First-principles data

Formula & System & Theory & Remark & Valence band maximum below the vacuum level [eV] \\
\hline
Sb₄S₃SeTe₂ & nanosheet, uniaxial strain ε_xx = +4%, x ∥ shortest lattice vector & PW91 & doubtful & 5.36 \\
Bi₃SbTe₆ & nanosheet, in-plane ε_xx = ε_yy = +1.5% & PBE+D3(BJ) & doubtful & 4.51 \\
MoS₂ & nanosheet, +1.5% in-plane uniaxial strain perpendicular to the shortest lattice vector & GGA-PBE & - & 5.88 \\
TeI & nanosheet, in-plane ε_xx = ε_yy = -0.75% & HSE06@PBE & - & 5.80 \\
Bi₄S₃Te₃ & nanosheet & HSE06@PBE & - & 5.66 \\
Mo2S3Se & sheet & HSE06@PBE & doubtful & 6.10 \\
WMoTe4 & sheet, -0.8% biaxial strain in its plane & HSE06@PBE & - & 4.89 \\
GeSe & nanosheet & GGA-PBEsol & - & 4.27 \\
TiSSe & nanosheet, in-plane uniaxial ε = +2.4%, ⊥ shortest lattice translation, other dimensions kept constant & r²SCAN & - & 5.58 \\
HfSe₂ & nanosheet & HSE06@PBE & - & 5.80 \\
GeBi₂Te₄ & nanosheet, uniaxial strain ε_xx = +2%, x ∥ shortest lattice vector & WC & doubtful & 4.67 \\
ZrPtS2Se2 & sheet & LDA & doubtful & 5.53 \\
BP & nanosheet & HSEsol & - & 5.45 \\
BiSbTe₃ & nanosheet & GGA-PBEsol & - & 5.17 \\
GaSbSeTe2 & sheet & HSE & doubtful & 5.39 \\
In₃GaTe₂Se₂ & nanosheet, -1% in-plane uniaxial strain perpendicular to the shortest lattice vector & PBE+D3 & doubtful & 5.59 \\
Y₂OSe₂ & nanosheet & GGA-PBEsol & - & 4.73 \\
Zr4Se4TeS3 & sheet & HSE & doubtful & 5.99 \\
AuI & nanosheet & HSE & - & 5.75 \\
WTe2 & sheet, -0.8% uniaxial strain in its plane, at right angles to a shortest lattice vector & GGA-PBEsol & - & 4.75 \\
GeBi₂STe₃ & nanosheet & GGA-PBEsol & doubtful & 4.52 \\
WMoS₄ & nanosheet & GGA-PBEsol & - & 5.86 \\
PbSe & sheet, on the lattice of SnSe & GGA-PBE & doubtful: a control may not isolate what it is meant to, or may not be quite as described & 4.37 \\
SiP & nanosheet, in-plane ε_xx = ε_yy = +2% & GGA-PBEsol & - & 5.79 \\
HfSnSeS₃ & nanosheet, -0.8% in-plane uniaxial strain perpendicular to the shortest lattice vector & GGA-PBE & - & 6.39 \\
P₂Se₃ & nanosheet, in-plane uniaxial ε = +2%, ⊥ shortest lattice translation, other dimensions kept constant & GGA-PBE & - & 5.42 \\
Sb₂S₃ & nanosheet & HSE & - & 6.60 \\
Hf₂PtS₅Se & nanosheet & WC & doubtful & 6.00 \\
Bi₅SbS₉ & nanosheet & optB88-vdW & doubtful & 6.35 \\
W₂Mo₂S₇Se & nanosheet & GGA-PBEsol & doubtful & 5.66 \\
Hf₂ZrS₆ & nanosheet, in-plane ε_xx = ε_yy = -1% & GGA-PBE & - & 6.25 \\
HfPt₂SSe₅ & nanosheet, +2% uniaxial strain along the shortest lattice vector, other dimensions fixed & HSE06@PBE & doubtful & 6.02 \\